First-principles data

[r2SCAN] AsCsCu2O4 (I4_1/amd), spin-paired calculation: D_calc = 3.75 g/cm3, energy of cohesion = 4.03 eV per atom
[PBE] lanthanum oxycarbonate (La2O2(CO3)) (Cmcm): D_calc = 5.25 g/cm3, energy of cohesion = 6.80 eV per atom